{"formula": "WCl3Br", "sg": "No. 12", "case": "at 0.5 GPa", "xc": "MACE-MPA-0+D3(BJ) (machine-learned potential)", "V/N [Å³ per atom]": 23.2}
{"formula": "RhCo3", "sg": "No. 187", "xc": "MS2", "⟨v_F⟩ [10⁵ m/s]": 3.183, "spin polarization P close to the Fermi level [%]": -25.47, "highest spin magnetic moment among all atomic sites [Bohr magnetons]": 1.912}
{"formula": "CrPd4Au3", "sg": "No. 139", "case": "spins ferromagnetic", "xc": "DFT-LDA", "net spin moment [μB/atom]": 0.43}
{"formula": "CsCuAs", "sg": "C2/m", "case": "-1.5% biaxial strain in the (100) plane, other dimensions held", "xc": "PET-OMAD-S (machine-learned potential)", "total energy per atom referenced to zero strain [meV per atom]": 2.941, "⟨σ_∥⟩ (tension positive) [GPa]": -1.089}
{"formula": "FeGa3", "sg": "No. 136", "case": "-0.75% uniaxial strain along [100]", "xc": "r2SCAN meta-GGA", "m_e* [m₀]": 0.93}
{"formula": "Co2Pt4AuCu", "sg": "No. 99", "xc": "EAM (force field)", "elastic constant C44 [GPa]": 69.38, "ν_H": 0.388, "longitudinal wave velocity of the polycrystalline aggregate [km/s]": 4.000, "shear sound speed (polycrystalline) [km/s]": 1.710, "Θ_D (elastic) [K]": 240.8}
{"formula": "baddeleyite-type TaNO", "case": "at 20 GPa", "xc": "GGA-PBEsol", "remark": "doubtful", "hole effective mass (harmonic mean over directions) [m₀]": 1.240}
{"formula": "Ti5MoRu4", "sg": "No. 123", "xc": "HSE06 hybrid DFT", "V/N [Å³ per atom]": 14.5}